DFT results

formula  theory  surface concentration of electrically active dopant [10¹⁹ cm⁻³]
100 nm of germanium doped to 1×10²⁰ cm⁻³ with phosphorus over a background gallium concentration of 1×10¹⁷ cm⁻³ following a 480 s anneal at 680 °C  r2SCAN solubilities by mass action, with pair-diffusion equations  4.13
20 nm P-doped Si (6×10²⁰ cm⁻³) on B-doped Si (1×10¹⁸ cm⁻³) after annealing at 1250 °C for 0.0016 s  r2SCAN solubility by mass action in a pair-diffusion simulation  33.1